First-principles data

Formula, Symmetry, System, measured, Method, Result
chalcopyrite CdSnP2, #122, +2.25% shear strain between [001] and [100], "unstrained CdSnP2 (chalcopyrite, I-42d): band gap = 1.17 eV (direct, lowest interband transition A)", DD-RSH-CAM, calculated smallest direct gap 1.076 eV
NbW, P4/nmm, -, -, DFT (r2SCAN), elastic constant C13 162.0 GPa; elastic constant C33 369.2 GPa; elastic constant C44 78.10 GPa; Poisson's ratio (Hill average) 0.331; longitudinal speed of sound in a polycrystal 5.145 km/s; transverse speed of sound in a polycrystal 2.589 km/s